Calculated properties

formula  symmetry  theory  density of states within about 0.2 eV of the Fermi level [states/eV per atom]
ZrTiC2  Pmmn  DFT-PBE  0.143